Calculated properties

Within optB88-vdW on rev-vdW-DF2 geometries, an ordered monolayer of the amine C4H11N (R-NH2 → RNH2*, R = butyl) on pristine (111) facet of Cu (remark: not checked against measurements; a small difference, which magnifies errors) is found to have an energy change per molecule added on taking the packing density from 3.64 to 4.55 per nm² (negative if energy is released) of -0.8 eV.
An inhibitor layer of acetic acid (bound by AcOH → C2H3O2* + ½ H2) on clean (110) surface of tungsten (surface cell area 1.48 nm²) was studied in RPBE//r2SCAN+rVV10 (remark: r2SCAN+rVV10 missed its lab check on layers' densities and losses), where its incremental reaction energy per molecule from 0 to 0.7 molecules per nm² equals -1.33 eV, its incremental reaction energy per molecule from 0.7 to 1.3 molecules per nm² equals -1.23 eV, its incremental reaction energy per molecule from 1.3 to 2.7 molecules per nm² equals -1.20 eV, its incremental reaction energy per molecule from 2.7 to 3.4 molecules per nm² equals -1.09 eV, its incremental reaction energy per molecule from 3.4 to 4 molecules per nm² equals -1.11 eV and its incremental reaction energy per molecule from 4 to 4.7 molecules per nm² equals -1.14 eV.
An inhibitor layer of trimethoxy(propyl)silane (bound by Si(nPr)(OMe)3 + H* → SiC5H13O2* + CH4O) on methylated amorphous SiO2 (a model of SiOCH), with 2.8 Si-CH3 and 1.4 OH per nm² (1.45 nm² cell) was studied in optB88-vdW//r2SCAN+rVV10 (remark: r2SCAN+rVV10 missed its lab check on layers' densities and losses; another form might fill its gaps; one patch of a glass that a learned potential made; the slab may have a lower form; this layer may not form), where its incremental reaction energy per molecule from 0 to 0.7 molecules per nm² equals -0.93 eV and its incremental reaction energy per molecule from 0.7 to 1.4 molecules per nm² equals 0.47 eV.
An inhibitor layer of pinacolborane (bound by HBpin + H* → BC6H12O2* + H2) on a-Al<sub>2</sub>O<sub>3</sub> with an OH site density of 7.2 sites/nm² (surface cell area 1.11 nm²) was studied in HSE06-D3(BJ)//r2SCAN+rVV10 (remark: r2SCAN+rVV10 missed its lab check on layers' densities and losses; one patch of a glass that a learned potential made; the slab has a lower form), where its incremental reaction energy per molecule from 0 to 0.9 molecules per nm² equals -1.68 eV, its incremental reaction energy per molecule from 0.9 to 1.8 molecules per nm² equals -1.78 eV, its incremental reaction energy per molecule from 1.8 to 2.7 molecules per nm² equals -1.44 eV and its incremental reaction energy per molecule from 2.7 to 3.6 molecules per nm² equals -0.59 eV.